Crystal & Space group & Method & Volume [Å³ per atom] \\
\hline
Ga2PSb & Ima2 & r2SCAN meta-GGA & 24.4 \\